Calculated properties

* NbW3S3Se5 in Cm: GFN1-xTB (tight binding) average DOS within approximately ±0.4 eV of the Fermi level 0.376 states/eV per atom
* Mo3PtS4Te4 in R3m: MVS average DOS within approximately ±0.4 eV of the Fermi level 0.280 states/eV per atom
* Y6CSe3S2 in C2/m: SCAN+rVV10 average DOS within approximately ±0.4 eV of the Fermi level 0.339 states/eV per atom
* Sr4GaBi in C2/c: HSE average DOS within approximately ±0.4 eV of the Fermi level 0.509 states/eV per atom
* Sc2CS in R-3m, neutral V_C defect, periodic cell with 28 atoms: GGA-PBEsol average DOS within approximately ±0.4 eV of the Fermi level 0.210 states/eV per atom
* Fe6Co4PtNi in P4mm, Al substituting for Co (site 3 of 4), 25% Al: r²SCAN+SOC average DOS within approximately ±0.4 eV of the Fermi level 0.629 states/eV per atom, net magnetic moment of the simulation cell (spin only) 23.59 Bohr magnetons, maximum local spin moment 3.183 Bohr magnetons, highest atom-resolved orbital moment mL in absolute value 0.062 Bohr magnetons
* Ti2Mo8Ge3Si3 in P1, neutral Ti_Ge defect (next to 2 Ge and 8 Mo), periodic cell with 32 atoms: r²SCAN+SOC average DOS within approximately ±0.4 eV of the Fermi level 0.578 states/eV per atom
* MgAuCu2 in P4/mmm, neutral Au vacancy, 32-atom cell: r²SCAN average DOS within approximately ±0.4 eV of the Fermi level 0.289 states/eV per atom
* yuanjiangite (AuSn), Li_Au defect, 1 of 16 replaced: LDA (remark: doubtful) average DOS within approximately ±0.4 eV of the Fermi level 0.331 states/eV per atom
* YPd7Si2 in I4/mmm, neutral V_Si defect, periodic cell with 30 atoms: r²SCAN+D3(BJ)-ATM average DOS within approximately ±0.4 eV of the Fermi level 0.274 states/eV per atom
* Mg3Y3Ir2Zn in P31m: WC average DOS within approximately ±0.4 eV of the Fermi level 0.649 states/eV per atom
* Mg2AuAg in Fm-3m, Cd_Mg defect, 1 of 16 replaced: GGA-PBEsol average DOS within approximately ±0.4 eV of the Fermi level 0.272 states/eV per atom
* La2InSi2 in P4/mbm, Bi_Si defect, 1 of 12 replaced: r²SCAN average DOS within approximately ±0.4 eV of the Fermi level 0.442 states/eV per atom
* WSi2C3 in P3m1, N_C defect (next to 4 Si), 1 of 12 replaced: r²SCAN average DOS within approximately ±0.4 eV of the Fermi level 0.339 states/eV per atom
* CaAu2In in Fm-3m, neutral Ca_Au defect, periodic cell with 32 atoms: HSE12 average DOS within approximately ±0.4 eV of the Fermi level 0.323 states/eV per atom
* Ti2AlC MAX phase in P6_3/mmc, Hf_Ti defect, 1 of 16 replaced: r²SCAN average DOS within approximately ±0.4 eV of the Fermi level 0.361 states/eV per atom